Calculated properties

HfO2/SiO2 on Si(001), Hf atom (bonded to 5 O at 1.98 to 2.25 Å; 2.0 Å from the defect's centre; 2.7 Å into the amorphous HfO2 from the SiO2/HfO2 interface nearest the channel's upper face) at an O vacancy (charge 0; 3.5 Å into the amorphous HfO2 from the SiO2/HfO2 interface nearest the channel's upper face) in a stack
functional: HSE06 ΔSCF
remark: atoms' shifts narrowly missed their lab check; one small model of the interface; a final state kept from drawing electrons into an empty level; the frozen core made Hf's shifts 21% too large in test molecules
core-level Hf 4f binding-energy shift (relative to the mean line inside the amorphous HfO2 without the defect): -1.13 eV